Calculated properties

When the reaction [C6H6N]* + LaCp3 → C5H5* + [C6H6N]La(C5H5)2 (LaCp3 = tris(cyclopentadienyl)lanthanum) at a full inhibitor layer of aniline (bound by aniline + OH* → C6H6N* + H2O; 4.2 per nm²) on OH-terminated amorphous HfO2 (6.7 OH nm⁻²) (surface cell area 1.19 nm², p = 10 Pa) is calculated with transition-state theory on optB88-vdW//r²SCAN+rVV10 (remark: not checked against measurements; one patch of a glass that a learned potential made; with estimated vibrations), the Arrhenius activation energy of desorption of the gaseous product (250 °C) is 1.69 eV and the log10 of the rate constant of desorption of the gaseous product in s⁻¹ (250 °C) is 3.3.